Calculated properties

We ran LDA on Cd$_{3}$P$_{2}$O$_{8}$ (#2) (remark: doubtful: it includes the strain energy of another functional's geometry) and found that its formation energy is -2.10 eV per atom.

We ran HSE06 on K$_{2}$CaPbI$_{6}$ (#225) and found that its onset of strong absorption (10 per μm) is 4.074 eV, its reflectance at 589 nm is 10.91 %, its refractive index at 589 nm is 1.986, its extinction coefficient at 589 nm is 0.000, its refractive index at 193 nm is 1.600 and its extinction coefficient at 193 nm is 1.229.

When trifluorophosphine (#40) (pressure: 2 GPa) is calculated with HSE06+D3, the mean electron effective mass is 2.03 electron masses.

We ran PBEsol on CrPt$_{6}$Cu (#123) (P4/mmm ordering, 33% unlike pairs) and found that its density of states within about 0.4 eV of the Fermi level is 1.041 states/eV per atom, its spin polarisation near the Fermi level is 27.76 %, its largest spin moment on one atom is 2.168 μB, its magnetocrystalline anisotropy (positive for an easy axis) is -0.467 meV/atom, its magnetocrystalline anisotropy per volume (positive for an easy axis) is -5.262 MJ/m³ and its orbital moment of the most magnetic element is 0.160 μB.

We ran HSE06 on TaAgGa$_{2}$ (#123) and found that its density of states within about 0.2 eV of the Fermi level is 0.201 states/eV per atom and its mean Fermi velocity is 8.346 10⁵ m/s.

When TaW2ReS8 (Cm) (+1% uniaxial strain along [001]) is calculated with r2SCAN+D3(BJ), the volume is 18.1 Å³ per atom.

When Ta$_{9}$S$_{8}$ (#1) is calculated with PBEsol, the calculated band gap is 0.00 eV.

When ordered Ta$_{0.5}$Nb$_{0.5}$N (#44) is calculated with PBEsol (remark: doubtful), the mean electronic relative permittivity is 22.79 and the long-wavelength refractive index (mean over directions) is 4.773.